DFT results

MgO [No. 225], vacancy-boron pair (V(O)–B(Mg)), charge 0, spin 1/2, about Cs symmetry, nucleus: Mg with 5 O at 2.05 to 2.13 Å and 1 B at 2.48 Å, 2.48 Å from the atom with the most spin, mean of 2 alike / r2SCAN on HSE06 geometries / ²⁵Mg quadrupolar coupling constant CQ: -0.96 MHz / local spin population from Voronoi analysis: 0.052 electrons